First-principles data

formula	symmetry	functional	remark	result
trigonal SnPbI3	P-3m1	HSE06 with spin-orbit coupling	-	theoretical electronic band gap 0.2 eV
monoclinic Ru2Pb3O8	C2	r2SCAN	-	formation energy -1.2 eV/atom
ZrNbMn2B8	P2/m	r2SCAN	-	net spin moment 0.0 Bohr magnetons per atom
tetragonal Ba4Sb2Se	I-42d	r2SCAN+rVV10	-	formation energy -1.6 eV/atom
monoclinic CoAg2Ge2Te5	P21/c	r2SCAN+rVV10	-	mass density 7.10 g/cc; E_hull (compound itself excluded from the hull) 54 meV/atom; cohesive energy 3.25 eV/atom; DOS(E_F) 0.08 per eV per atom
monoclinic AgCsI2(001) slab	C2/c	r2SCAN	-	specific surface energy 0.1 J/m²
rhombohedral NiMg4Ca2Se7	R-3m	r2SCAN	-	cell volume per atom 21 Å^3/atom
rhombohedral Ga2CuSi2	R-3m	r2SCAN	-	formation energy 0.0 eV/atom
CoInTeO5	P21/c	r2SCAN+U+rVV10	-	highest magnetic moment on any atom 2.62 μB; saturation magnetization 0.00 T; magnetic energy difference ΔE = E_other − E_FM (lowest-energy other order) -6 meV per magnetic atom
orthorhombic SnZrSe3(100) slab	Pnma	r2SCAN	-	specific surface energy 0.1 J/m²
triclinic Sn2NiO5	P-1	r2SCAN+U+rVV10	-	net spin moment 0.0 Bohr magnetons per atom
MoCo3Ni3	Pmmn	r2SCAN	-	theoretical electronic band gap 0.0 eV
monoclinic Cr12O17	C2	r2SCAN+U	-	B_0 208 GPa
rhombohedral GaCo8Mn8Ti15	R3m	r2SCAN	-	highest magnetic moment on any atom 3.33 μB; saturation magnetization 0.00 T; magnitude of the spin polarization at the Fermi level 0.00 %; magnetic energy difference ΔE = E_other − E_FM (lowest-energy other order) -6 meV per magnetic atom
BaV3Rh5	P21/m	r2SCAN	the magnetic order is undecided	highest magnetic moment on any atom 1.00 μB; saturation magnetization 0.12 T; magnitude of the spin polarization at the Fermi level 19 %; magnetic energy difference ΔE = E_other − E_FM (lowest-energy other order) 2 meV per magnetic atom
tetragonal PdHgSe2	P42/mmc	r2SCAN+rVV10	-	mass density 7.70 g/cc; E_hull (compound itself excluded from the hull) 172 meV/atom; cohesive energy 2.80 eV/atom; DOS(E_F) 0.18 per eV per atom